When Er on C's site in 4H-SiC (space group P63mc) (4H polytype, quasi-cubic (k) C site, charge +3, Er relaxed off the site, like an interstitial beside a vacancy, no free-carrier scattering, 1e20 defects/cm³) is calculated with PBEsol (partly with r2SCAN force constants) + T-matrix and Boltzmann transport (remark: the same calculation in r2SCAN missed its lab check on dopants that give free carriers; from a small supercell, whose images affect the defect strongly; sensitive to a small gap between the defect's levels), the mean rate of pure mass-difference scattering of phonons by defects at 2 THz is 4.0 ns⁻¹, the mean rate of pure mass-difference scattering of phonons by defects at 3 THz is 49 ns⁻¹, the mean rate of pure mass-difference scattering of phonons by defects at 4 THz is 610 ns⁻¹, the mean rate of pure mass-difference scattering of phonons by defects at 6 THz is 140 ns⁻¹, the mean rate of pure mass-difference scattering of phonons by defects at 8 THz is 61 ns⁻¹ and the mean rate of pure mass-difference scattering of phonons by defects at 12 THz is 86 ns⁻¹.
When a Li(In) center in InP (defect charge -2, concentration 1e20 cm⁻³, carrier-phonon scattering not included) is calculated with r2SCAN + T-matrix and Boltzmann transport (remark: this method missed its lab check on dopants that give free carriers; the change in the bonds probably reaches beyond the atoms calculated), the mean rate of pure mass-difference scattering of phonons by defects at 0.5 THz is 0.043 ns⁻¹, the mean rate of pure mass-difference scattering of phonons by defects at 1 THz is 0.73 ns⁻¹, the mean rate of pure mass-difference scattering of phonons by defects at 1.5 THz is 4.4 ns⁻¹, the mean rate of pure mass-difference scattering of phonons by defects at 2 THz is 18 ns⁻¹ and the mean rate of pure mass-difference scattering of phonons by defects at 3 THz is 94 ns⁻¹.
When an Au(In) center in ZnInGaO4 (space group #160) (ordered cell, defect charge +2, defect density 1e20 cm⁻³, scattering by free carriers not included) is calculated with PBEsol (partly with r2SCAN force constants) + T-matrix and Boltzmann transport (remark: the same calculation in r2SCAN missed its lab check on dopants that give free carriers; the change in the bonds probably reaches beyond the atoms calculated; the real, disordered material conducts heat much less well), the mean rate of pure mass-difference scattering of phonons by defects at 0.5 THz is 0.0088 ns⁻¹, the mean rate of pure mass-difference scattering of phonons by defects at 1 THz is 0.16 ns⁻¹, the mean rate of pure mass-difference scattering of phonons by defects at 1.5 THz is 1.2 ns⁻¹, the mean rate of pure mass-difference scattering of phonons by defects at 2 THz is 22 ns⁻¹, the mean rate of pure mass-difference scattering of phonons by defects at 3 THz is 21 ns⁻¹ and the mean rate of pure mass-difference scattering of phonons by defects at 4 THz is 24 ns⁻¹.
We ran PBEsol (partly with r2SCAN force constants) + T-matrix and Boltzmann transport on a Si(Ga) center in α-Ga2O3 (space group #167) (defect charge +1, concentration 1e20 cm⁻³, carrier-phonon scattering not included) (remark: the same calculation in r2SCAN missed its lab check on dopants that give free carriers) and found that its mean rate of pure mass-difference scattering of phonons by defects at 1.5 THz is 0.094 ns⁻¹, its mean rate of pure mass-difference scattering of phonons by defects at 2 THz is 0.30 ns⁻¹, its mean rate of pure mass-difference scattering of phonons by defects at 3 THz is 1.8 ns⁻¹, its mean rate of pure mass-difference scattering of phonons by defects at 4 THz is 9.1 ns⁻¹, its mean rate of pure mass-difference scattering of phonons by defects at 6 THz is 32 ns⁻¹ and its mean rate of pure mass-difference scattering of phonons by defects at 8 THz is 39 ns⁻¹.
We ran HSE06 (partly with r2SCAN force constants) + T-matrix and Boltzmann transport on an Ag(Mg) center in MgO (defect charge -1, concentration 1e20 cm⁻³, carrier-phonon scattering not included) (remark: the same calculation in r2SCAN missed its lab check on dopants that give free carriers) and found that its mean rate of pure mass-difference scattering of phonons by defects at 2 THz is 1.7 ns⁻¹, its mean rate of pure mass-difference scattering of phonons by defects at 3 THz is 19 ns⁻¹, its mean rate of pure mass-difference scattering of phonons by defects at 4 THz is 250 ns⁻¹, its mean rate of pure mass-difference scattering of phonons by defects at 6 THz is 80 ns⁻¹, its mean rate of pure mass-difference scattering of phonons by defects at 8 THz is 29 ns⁻¹ and its mean rate of pure mass-difference scattering of phonons by defects at 12 THz is 21 ns⁻¹.
When a Si(B) center in c-BAs (defect charge +1, concentration 1e20 cm⁻³, carrier-phonon scattering not included) is calculated with r2SCAN + T-matrix and Boltzmann transport (remark: this method missed its lab check on dopants that give free carriers), the mean rate of pure mass-difference scattering of phonons by defects at 1.5 THz is 0.012 ns⁻¹, the mean rate of pure mass-difference scattering of phonons by defects at 2 THz is 0.041 ns⁻¹, the mean rate of pure mass-difference scattering of phonons by defects at 3 THz is 0.26 ns⁻¹, the mean rate of pure mass-difference scattering of phonons by defects at 4 THz is 1.4 ns⁻¹, the mean rate of pure mass-difference scattering of phonons by defects at 6 THz is 3.1 ns⁻¹ and the mean rate of pure mass-difference scattering of phonons by defects at 8 THz is 0.80 ns⁻¹.
When a Br(Si) center in Si (defect charge +1, concentration 1e20 cm⁻³, carrier-phonon scattering not included) is calculated with PBEsol (partly with r2SCAN force constants) + T-matrix and Boltzmann transport (remark: the same calculation in r2SCAN missed its lab check on dopants that give free carriers; rough, as its electronic state depends on the k-points), the mean rate of pure mass-difference scattering of phonons by defects at 1 THz is 0.12 ns⁻¹, the mean rate of pure mass-difference scattering of phonons by defects at 1.5 THz is 0.80 ns⁻¹, the mean rate of pure mass-difference scattering of phonons by defects at 2 THz is 4.0 ns⁻¹, the mean rate of pure mass-difference scattering of phonons by defects at 3 THz is 110 ns⁻¹, the mean rate of pure mass-difference scattering of phonons by defects at 4 THz is 53 ns⁻¹ and the mean rate of pure mass-difference scattering of phonons by defects at 6 THz is 37 ns⁻¹.
We ran HSE06 (partly with r2SCAN force constants) + T-matrix and Boltzmann transport on an Ir(C) center in cubic diamond (C) (defect charge +1, concentration 1e20 cm⁻³, carrier-phonon scattering not included) (remark: the same calculation in r2SCAN missed its lab check on dopants that give free carriers; from a small supercell, whose images affect the defect strongly) and found that its mean rate of pure mass-difference scattering of phonons by defects at 4 THz is 28 ns⁻¹, its mean rate of pure mass-difference scattering of phonons by defects at 6 THz is 1500 ns⁻¹, its mean rate of pure mass-difference scattering of phonons by defects at 8 THz is 240 ns⁻¹, its mean rate of pure mass-difference scattering of phonons by defects at 12 THz is 76 ns⁻¹, its mean rate of pure mass-difference scattering of phonons by defects at 16 THz is 55 ns⁻¹ and its mean rate of pure mass-difference scattering of phonons by defects at 24 THz is 75 ns⁻¹.
When a Cl(As) center in InAs (defect charge +2, concentration 1e20 cm⁻³, carrier-phonon scattering not included) is calculated with HSE06 (partly with r2SCAN force constants) + T-matrix and Boltzmann transport (remark: the same calculation in r2SCAN missed its lab check on dopants that give free carriers), the mean rate of pure mass-difference scattering of phonons by defects at 0.5 THz is 0.0064 ns⁻¹, the mean rate of pure mass-difference scattering of phonons by defects at 1 THz is 0.13 ns⁻¹, the mean rate of pure mass-difference scattering of phonons by defects at 1.5 THz is 1.5 ns⁻¹ and the mean rate of pure mass-difference scattering of phonons by defects at 2 THz is 3.7 ns⁻¹.
When a Ti(Al) center in AlN (charge state q = 0, spin S = 1/2, defect density 1×10²⁰ cm⁻³) is calculated with PBEsol (partly with r2SCAN force constants) + T-matrix and Boltzmann transport (remark: the same calculation in r2SCAN missed its lab check; leaves out scattering by the defect's spin or reorientation; the force constants are rough; sensitive to a small gap between the defect's levels), the mean rate of pure mass-difference scattering of phonons by defects at 2 THz is 0.087 ns⁻¹, the mean rate of pure mass-difference scattering of phonons by defects at 3 THz is 0.52 ns⁻¹, the mean rate of pure mass-difference scattering of phonons by defects at 4 THz is 2.1 ns⁻¹, the mean rate of pure mass-difference scattering of phonons by defects at 6 THz is 30 ns⁻¹, the mean rate of pure mass-difference scattering of phonons by defects at 8 THz is 35 ns⁻¹ and the mean rate of pure mass-difference scattering of phonons by defects at 12 THz is 28 ns⁻¹.